{"formula": "Sr2FeCuO6", "sg": "Fm-3m", "xc": "revPBE", "density of states within about 0.2 eV of the Fermi level [states/eV per atom]": 0.420, "spin polarisation near the Fermi level [%]": -37.58, "largest spin moment on one atom [μB]": 2.437}